Task: estimate the DFT-HSE06 result for the complex formed by W incorporated on the Hf sublattice and Sr incorporated on the Hf sublattice in baddeleyite-type hafnium dioxide (charge -1, spin 1/2, about C1 symmetry, nucleus: W with 7 O at 1.88 to 2.23 Å, part of the defect and with the most spin).
Answer: net spin on the atom (in its Voronoi cell) 0.741 electrons, net s spin on the atom (in its PAW sphere) 0.040 electrons, net p spin on the atom (in its PAW sphere) 0.003 electrons, net d spin on the atom (in its PAW sphere) 0.720 electrons and net f spin on the atom (in its PAW sphere) 0.001 electrons

Q: What does PBEsol on HSE06 geometries give for the complex formed by an O interstitial and S incorporated on the C sublattice in 4H-silicon carbide (4H polytype, charge +1, spin 1/2, on the quasi-cubic site of C, about C1 symmetry, nucleus: Si with 4 C at 1.81 to 1.89 Å, 1.81 Å from the atom with the most spin) (remark: this charge is never the stable one)?
A: The net spin on the atom (in its Voronoi cell) is 0.021 electrons.